Simulation summary

* the reaction MoF5* + AlH2* → MoF4* + AlH2F* on Mo(110): rev-vdW-DF2 length of the breaking Mo-F bond in the transition state 2.05 Å, transition-state F–Al distance for the bond being formed 2.91 Å, ν‡ (magnitude of the imaginary frequency, fixed slab) 34 1/cm, Bader charge on the adsorbate in the transition state (net) -1.69 e, ZPE correction to E_a,fwd 0.00 eV
* the reaction Mo(NH)F3* + H* → Mo(NH)F2* + HF* on Mo/N-terminated β-Mo2N(001): rev-vdW-DF2 length of the breaking Mo-F bond in the transition state 3.49 Å, transition-state F–H distance for the bond being formed 1.14 Å, ν‡ (magnitude of the imaginary frequency, fixed slab) 532 1/cm, Bader charge on the adsorbate in the transition state (net) -1.40 e, ZPE correction to E_a,fwd -0.07 eV